Computed values

HSE06 hybrid DFT gives ordered InP0.125As0.75Sb0.125 [Cm] a calculated width of the largest electronic gap close to E_F of 0.246 eV and a calculated energy separation between the highest filled and lowest empty states of 0.246 eV.